DFT results

trigonal Ti2GeSSe5 [P3m1, No. 156] | r²SCAN+rVV10 | density of states N(E) averaged over approximately E_F ± 0.2 eV: 0.162 states/eV per atom
triclinic AuGaTe2 [P1, No. 1] | r²SCAN+D3(BJ) | lattice parameter a: 4.339 angstrom | lattice parameter b: 7.492 angstrom | lattice parameter c: 8.171 angstrom | crystallographic density D_x: 7.359 g/cm^3 | mean nearest-neighbour distance: 2.575 angstrom | minimum distance from Au to its nearest neighbors: 2.505 angstrom
orthorhombic Ba2IrO3 [Immm, No. 71] | r²SCAN-L | mean atomic volume: 17.5 Å³ per atom
tetragonal Ga3B4P7 [I-4m2, No. 119], -3% isotropic strain within the (100) plane | hybrid DFT (HSE06) | computed bandgap: 0.46 eV